DFT results

cubic BZO(100) slab by HSE06, as a correction to r2SCAN+rVV10 (remark: from the mean of two faces 1.6 eV apart) -> ionisation energy by HSE06 5.44 eV, electron affinity by HSE06 0.73 eV
Cu2ZnSiSe2S2(22-1) slab (space group C2, #5) by HSE06, as a correction to r2SCAN+rVV10 (remark: from the mean of two faces 0.9 eV apart) -> ionisation energy by HSE06 6.68 eV, electron affinity by HSE06 4.22 eV
Cu2MgSiTe4(001) slab (space group I-42m, #121) by HSE06, as a correction to r2SCAN+rVV10 -> ionisation energy by HSE06 5.05 eV, electron affinity by HSE06 at the most stable face 3.50 eV
sodalite-type Cd4Al6O12Te(100) slab by HSE06, as a correction to r2SCAN+rVV10 (remark: a learned potential puts a cut that couldn't be used 0.65 J/m² lower) -> ionisation energy by HSE06 8.28 eV, electron affinity by HSE06 4.36 eV
ullmannite-type BiIrSe(100) slab by HSE06, as a correction to r2SCAN+rVV10 (remark: about 0.3 eV less on a face of like energy) -> ionisation energy by HSE06 5.25 eV, electron affinity by HSE06 at the most stable face 3.89 eV
trirutile Cr2WO6(110) slab, atoms: relaxed in HSE06 by HSE06, as a correction to r2SCAN+rVV10 -> ionisation energy by HSE06 7.93 eV, electron affinity by HSE06 5.13 eV
stannite-type CuZn2InSe4(110) slab by HSE06, as a correction to r2SCAN+rVV10 -> ionisation energy by HSE06 5.80 eV, electron affinity by HSE06 at the most stable face 4.32 eV
Ho3CrO6(21-34) slab (space group R-3, #148) by HSE06, as a correction to r2SCAN+rVV10 (remark: 4f levels left out) -> ionisation energy by HSE06 5.42 eV, electron affinity by HSE06 0.55 eV
MgTe (magnesium telluride) (space group F-43m, #216), (110) face by HSE06, as a correction to r2SCAN+rVV10 -> ionisation energy by HSE06 6.37 eV, electron affinity by HSE06 at the most stable face 3.03 eV
orthorhombic lanthanum chromium oxide(101) slab by HSE06, as a correction to r2SCAN+rVV10 -> ionisation energy by HSE06 4.06 eV, electron affinity by HSE06 -0.36 eV
B-type samaria(20-1) slab by HSE06, as a correction to r2SCAN (remark: 4f levels left out) -> ionisation energy by HSE06 6.91 eV, electron affinity by HSE06 1.64 eV
Ga2GeSe(110) slab (space group I-42d, #122) by HSE06, as a correction to r2SCAN+rVV10 -> ionisation energy by HSE06 5.21 eV, electron affinity by HSE06 at the most stable face 3.83 eV